DFT results

According to PBEsol on HSE06 geometries, the carbon-magnesium pair (CAl–MgAl) in α-Al2O3 (charge -1, spin 1/2, about C1 symmetry, nucleus: Al with 6 O at 1.76 to 2.08 Å, 2.9 Å from the atom with the most spin) (remark: the isotropic part lacks core polarization) has an a_iso(²⁷Al) of 18.8 MHz and a ²⁷Al anisotropic hyperfine constant b (A∥ = a + 2b) of 1.73 MHz.

According to HSE, chromium substituting for aluminum (CrAl) in wurtzite AlN in P6_3mc (charge -2, spin 5/2, about C3v symmetry, nucleus: Al with 4 N at 1.88 to 1.89 Å, 5.1 Å from the atom with the most spin) (remark: the isotropic part lacks core polarization) has an a_iso(²⁷Al) of 2.56 MHz and a ²⁷Al anisotropic hyperfine constant b (A∥ = a + 2b) of 0.27 MHz.